AlBN2 (P3m1), -3% uniaxial strain along [11-20]
functional: PBE
computed smallest valence-to-conduction band gap at the same k-point: 4.833 eV

cubic PbZrO3
functional: PBE
computed smallest valence-to-conduction band gap at the same k-point: 2.422 eV